Computed values

zircon-type hafnium silicate, La_Hf center, each chemical potential set to the energy per atom of the pure element by r²SCAN with HSE06 band edges (remark: not checked against measurements) -> midgap formation energy 1.84 eV, favored charge state for the Fermi level at the gap center -1 e
the gas-phase ion-pair formation e⁻ + ReCl5 → ReCl4⁺ + Cl⁻ + e⁻ by B2GP-PLYP-D3(BJ)//ωB97X-D3(BJ) (remark: not checked against measurements) -> thermodynamic threshold energy at 0 K 7.35 eV
c-indium oxide, Zn_In center, charge +1, spin 1, on the In site with 6 O at a mean 2.19 Å, about C2 symmetry, nucleus: O with 3 In at 2.16 to 2.27 Å, with the most spin, mean of 2 alike by HSE06 (remark: a lower, rearranged state exists) -> p-orbital spin population in the atom's PAW sphere 0.656 electrons
Ir(001)/w-AlN(0001)/Ir(001) capacitor in short circuit, 8 cation layers thick, fcc Ir strained to match the film, abrupt interfaces, single domain by PBEsol with a finer k-mesh on r²SCAN+rVV10 geometries (remark: the same calculation in HSE06 missed its lab check) -> n-type Schottky barrier with polarisation pointing away from the interface 2.61 eV, electron SBH at the interface on the head side of the polarization vector 3.11 eV, hole injection barrier at the electrode from which the polarization points away 1.63 eV, EF − EV at the interface that the polarisation points towards 1.13 eV
N vacancy near the interface of Si3N4 on the polar faces of GaN, 1.4 Å from the N-face GaN (000-1) interface (interface 2) into the amorphous Si3N4, bonded to 3 Si by HISS (remark: one site in one model; a metastable level in HSE06; not converged with the cell's size; the same calculation in HSE06 missed its lab check) -> 0/-1 trap level above the GaN valence band edge 2.58 eV
C2H5* → CH3CH* + H* on the Mo/Si-terminated (110) surface of tetragonal MoSi2 by RPBE//rev-vdW-DF2 -> forward activation barrier from the adsorbed reactant 0.60 eV
non-resonant production of the Pb⁺/F⁻ ion pair by electron impact on gaseous PbF by r²SCAN-D4//ωB97X-D3(BJ) (remark: not checked against measurements) -> thermodynamic threshold energy at 0 K 8.00 eV
alpha-quartz germanium dioxide, As_O center by HSE06 (remark: a charge may not be stable; the host's gap may be too narrow; not checked against measurements) -> transition level (4+/3+) above Ev 1.40 eV, transition level (4+/3+) below Ec 4.45 eV
a-InGaZnO4 (cooling rate 270 K/ps), Zn atom (bonded to 4 O; 3.06 Å from the defect) at interstitial H (charge -1; as H on metal; nearest metals In at 1.8 Å, In at 2.8 Å, Zn at 3.1 Å, Ga at 3.1 Å and Zn at 3.3 Å) by HSE06 on r²SCAN geometries (remark: such values missed their lab check; a learned potential made the glass; usually not the lowest form at this charge) -> ⁶⁷Zn quadrupole coupling constant (C_Q) 41.0 MHz
aluminum nitride (AlN) (space group P63mc, No. 186), Te substituting for N at an IDB*-type inversion domain boundary on (10-10), charge state +1 by PBEsol on r²SCAN geometries (remark: not checked against measurements) -> ΔE_seg (site adjacent to the fault plane, nearest position, negative = segregation favored) 0.133 eV, ΔE_seg (most favorable site near the fault, negative = segregation favored) -0.105 eV
Cd-substituted polar orthorhombic ZrO2 with Cd on 3.12% of cation sites and 1.56% of the O sites vacant to compensate it, zero external stress, one Zr31CdO63 SQS supercell, one domain, index 1 for the long axis and 3 for the polar axis, pointing along P relative to fluorite by HSE06 (remark: not checked against measurements) -> piezoelectric strain coefficient d33 -1.1 pm/V, piezoelectric strain coefficient d31 -3.7 pm/V, piezoelectric strain coefficient d32 -2.8 pm/V, piezoelectric strain coefficient d15 -3.6 pm/V, piezoelectric strain coefficient d24 7.3 pm/V, substrate-clamped piezoelectric response d33,f along c -3.05 pm/V
the gas-phase dissociation MoCp2(OMe)⁺ → MoCp(OMe)⁺ + Cp by ωB97M-V//ωB97X-D3(BJ) (remark: not checked against measurements) -> dissociation energy at 0 K 3.72 eV
alpha-ThSi2-type lanthanum disilicide (space group I41/amd, No. 141) by r2SCAN (remark: not checked against measurements) -> open-sheet share of the Fermi surface area 94 %, relative Fermi surface area of closed hole-like pockets 4 %, closed electron pocket share of the Fermi surface area 2 %
clean Co(0001), reaction Ru(tmm)(CO)3 → C7H5O3Ru* + H* (by C-H scission; Ru(tmm)(CO)3 = tricarbonyl(trimethylenemethane)ruthenium) at a full inhibitor layer of bis(dimethylamino)dimethylsilane (bound by SiMe2(NMe2)2 → SiC6H17N2* + ½ H2; 0.7 per nm²), lateral cell area 1.47 nm², under 10 Pa of gas by transition-state theory on r²SCAN+rVV10 (remark: not checked against measurements; with estimated vibrations) -> Arrhenius activation energy of the reaction from the adsorbed state at 250 °C 0.59 eV, log₁₀ of the Arrhenius prefactor for the surface reaction starting from the adsorbed state, in s⁻¹, at 250 °C 12.8, decadic logarithm of the rate coefficient in s⁻¹ for reaction out of the adsorbed state at 250 °C 7.1, log10 kr (reverse reaction, kr in s⁻¹) at 250 °C 9.4, log10 of the fraction of impinging molecules that react at 250 °C 0.0
amorphous SiO2 with 4.1 OH per nm², carrying the product of O-H* + Ru(EtCp)(dmpd) → O-Ru(EtCp)* + Hdmpd, reaction Ru(EtCp)* + H2 → RuH* + EtCpH, lateral cell area: 1.45 nm² by HSE06-D3(BJ)//r²SCAN+rVV10 (remark: not checked against measurements; one patch of a glass that a learned potential made; the precursor's own reaction is doubtful; the reference surface isn't in its lowest form; the reference surface relaxed to a lower form; the slab has a lower form) -> ΔE_rxn (separated reactants → adsorbed products) 0.01 eV
amorphous HfO2 with 6.7 OH/nm², reaction O-H* + Hf(OtBu)4 → O-Hf(OtBu)3* + tBuOH (Hf(OtBu)4 = tetrakis(tert-butoxo)hafnium) at a full inhibitor layer of (dimethylamino)trimethylsilane (bound by SiMe3(NMe2) + H* → SiC3H9* + C2H7N; 2.5 per nm²), less one molecule per cell,, lateral cell area: 1.19 nm² by ωB97M-V//r²SCAN+rVV10 (remark: not checked against measurements; crowded by its periodic images; one patch of a glass that a learned potential made) -> energy barrier with respect to the adsorbed state 1.54 eV
YPtSn (space group Pnma, No. 62), r2SCAN-relaxed structure, b < a < c by r2SCAN -> Fermi velocity averaged over the Fermi surface 5.81 ×10⁵ m/s
interstitial H in amorphous In-Ga-Zn oxide (In:Ga:Zn = 1:1:2), 162-atom sample no. 4, Fermi level at the conduction band minimum, against ½H2 by r2SCAN (remark: a learned potential made the glass; not checked against measurements) -> E_form (q = +1, most stable site) -1.43 eV, minimum E_form over sites (q = -1, non-hydride structures omitted at q = -1) 0.71 eV
isolated K⁰–Co⁰ atom pair, lowest-energy state found, separate α and β spatial orbitals by scalar-relativistic Hartree-Fock (remark: unlike r2SCAN's) -> difference between the numbers of majority- and minority-spin electrons at 1.2 Å 2, difference between the numbers of majority- and minority-spin electrons at 1.3 Å 2, difference between the numbers of majority- and minority-spin electrons at 1.4 Å 2, difference between the numbers of majority- and minority-spin electrons at 1.5 Å 2, difference between the numbers of majority- and minority-spin electrons at 2.2 Å 4, difference between the numbers of majority- and minority-spin electrons at 2.4 Å 4
gas-phase formation of Ru(CH3O)Cl3 and HCl from RuCl4 and CH3OH by protonolysis by CCSD(T)//ωB97X-D3(BJ) (remark: the same calculation in ωB97M-V missed its lab check on transition metals' reaction enthalpies; a ground state's spin is unsure) -> heat of reaction ΔH at 298 K 15.5 kJ/mol
clean RuAl(110), surface Al atom (bonded to 6 Ru and 4 Al, and to As of the adsorbate; level with the adsorbate-free surface's top heavy atom) beside reacted AsH3 (split into AsH (on Al and Ru) and 2 × H (on Ru)), adsorption density 1.00 nm⁻² by RPBE ΔSCF on r²SCAN+rVV10 geometries (remark: its lab check passed, but had no case like this; other products may be lower) -> binding energy offset of the aluminum 2p3/2 photoemission peak from the substrate's own peak 0.41 eV
diamond cubic Si (space group Fd-3m), Ag on Si's site next to interstitial H, charge -1, spin 1/2, about Cs symmetry, nucleus: Si with 3 Si at 2.31 to 2.32 Å and 1 Ag at 2.36 Å, 4.08 Å from the atom with the most spin by HSE06 (remark: not fully relaxed; rough, as it's sensitive to the k-mesh; the isotropic part lacks core polarization) -> isotropic ²⁹Si hyperfine parameter A_iso 13.5 MHz, silicon-29 dipolar hyperfine coupling constant (A∥ − A_iso)/2 -0.56 MHz
Ga2O3 (amorphous), 13 O atoms (those within 4 Å of the defect) at an O vacancy holding one H (charge +1; as H on metal; the missing O was bonded to 3 Ga; nearest metals Ga at 1.7 Å, Ga at 1.8 Å, Ga at 2.4 Å, Ga at 3.0 Å and Ga at 3.1 Å) by r2SCAN (remark: not checked against measurements; a learned potential made the glass; includes a lasting rearrangement of the glass; without the cell's charged background, about 0.2 eV higher per unit of positive charge) -> average initial-state O 1s core-level binding energy shift relative to the same atoms in the defect-free structure 0.12 eV
isolated Mg⁰–Sr⁰ atom pair, pair energy minus the sum of the isolated-atom energies, lowest state found by scalar-relativistic LDA (remark: not checked against measurements) -> interatomic potential at 0.2 Å 8649.0 eV, interatomic potential at 0.25 Å 5396.1 eV, interatomic potential at 0.3 Å 3520.1 eV, interatomic potential at 0.35 Å 2401.1 eV, interatomic potential at 0.4 Å 1709.4 eV, interatomic potential at 0.45 Å 1261.6 eV